DFT results

GeH3Cl [Cmc21] was studied in rVV10, where its lowest optical-branch frequency at the BZ center (negative for an imaginary mode) equals 52.40 cm-1.
Au2 In1 Y2 [Cmmm] was studied in DFT (LDA), where its lowest optical-branch frequency at the BZ center (negative for an imaginary mode) equals 69.17 cm-1.
Within DFT (r2SCAN), Al3 Hf2 Pt1 [Cmmm] (keeping the Ti2PtAl3 lattice) is found to have a lowest optical-branch frequency at the BZ center (negative for an imaginary mode) of 116.1 cm-1.
Ba1 Ca1 Sr2 Zn1 [P4/mmm] was studied in DFT-PBEsol, where its lowest optical-branch frequency at the BZ center (negative for an imaginary mode) equals 26.25 cm-1, its phonon resistivity ρ_ph perpendicular to c at room temperature equals 100.1 micro-ohm cm, its phonon resistivity ρ_ph parallel to c at room temperature equals 91.30 micro-ohm cm, its total EPC strength λ equals 0.416 and its mean free path l_e of conduction electrons at room temperature equals 3.170 nm.